[r2SCAN meta-GGA] ZrNbTe4 [P-3m1], neutral Zr vacancy, 24-atom cell: density of states within about 0.4 eV of the Fermi level = 0.633 states/eV per atom
[GGA-PBEsol] hexagonal YbHg2(11-20) surface [P6/mmm, no. 191], t_film = 9.7 Å: surface energy = 0.95 J/m2